Q: What does r2SCAN give for KTmS2 (R-3m)?
A: The K_0 is 50 GPa.

Task: estimate the r2SCAN+rVV10 result for ordered Mg0.25Cd0.75Se (P-43m).
Answer: K_0 53 GPa

Task: estimate the r2SCAN result for Pt4GaSn (P4/mmm).
Answer: K_0 176 GPa

Q: What does r2SCAN give for Mg2ZrS4 (Cmcm)?
A: The K_0 is 80 GPa.

Task: estimate the r2SCAN result for LaRhPd2Ga4 (R-3m).
Answer: K_0 110 GPa

Task: estimate the r2SCAN result for Ti3InN (Pm-3m).
Answer: K_0 154 GPa

Q: What does r2SCAN give for RuCuSn4 (I4/mcm)?
A: The K_0 is 102 GPa.

Task: estimate the r2SCAN result for SnCN2 (P6_3/mmc).
Answer: K_0 62 GPa